Calculated properties

formula & symmetry & functional & shear modulus of elasticity [GPa] & Young's modulus (Y) [GPa] \\
\hline
cubic NiAgAl$_2$ & Fm$\bar{3}$m & r2SCAN & 46 & 125 \\